According to HSE06, ordered Mg₀.₂Cd₀.₈Se in R3m ((0001) plane strained biaxially by -1.2%) has a calculated bandgap of 1.72 eV.

According to HSE06, W₂CSi in Imm2 has a formation energy from the elements of 0.31 eV/atom.